r²SCAN+rVV10 shifted to the HSE06 gap run on C12H32CaO19 in C2, No. 5 finished: n∞ = 1.56, high-frequency dielectric constant ε∞ = 2.44, real part of the complex refractive index at 589 nm = 1.57, birefringence Δn at long wavelengths = 0.049, double refraction for 589 nm light = 0.051, V-number = 73
r2SCAN run on C2 Cs2 O6 Pb1 in R-3m, No. 166 finished: average Bader charge of Cs = 0.88 e, average Bader charge of Pb = 1.56 e, average Bader charge of C = 2.32 e, average Bader charge of O = -1.33 e
r²SCAN+U run on Cs1 F12 K2 V3 in P-1, No. 2 finished: E_form = -3.18 eV per atom
r2SCAN run on Cr2 Ir3 Rh3 in Pmmm, No. 47 finished: plasma frequency = 7.01 eV, root-mean-square Fermi velocity = 5.66 ×10⁵ m/s, ρ0λ product = 6.01 ×10⁻¹⁶ Ω m², smallest principal plasma frequency = 6.57 eV, maximum plasma frequency = 7.30 eV, best-axis ρλ = 5.57 ×10⁻¹⁶ Ω m²
r²SCAN + spin-orbit coupling run on Al1 Ge1 Se3 in P-31m, No. 162 finished: VB spin splitting = 0.00 meV, valence-band linear Rashba/Dresselhaus spin-splitting coefficient = 0.00 eV Å, spin splitting of the conduction band = 0.00 meV, CB spin-splitting coefficient α = 0.00 eV Å
r2SCAN run on BaCaSi4 in Pbam finished: distance between nearest silicon atoms = 2.34 angstrom, Ca–Si nearest-neighbor distance = 3.02 angstrom, Ba–Si nearest-neighbor distance = 3.46 angstrom
r2SCAN run on Mg2 Pt3 Zn1 in Cmmm, No. 65 finished: reflectance at 450 nm = 54 %, reflectance at 550 nm = 59 %, reflectance at 633 nm = 62 %, reflectance at 650 nm = 63 %
r2SCAN run on Al1 Au4 Ca2 Si3 in P-4m2, No. 115 finished: average Bader charge of Ca = 1.44 e, average Bader charge of Au = -1.45 e, average Bader charge of Al = 1.81 e, average Bader charge of Si = 0.36 e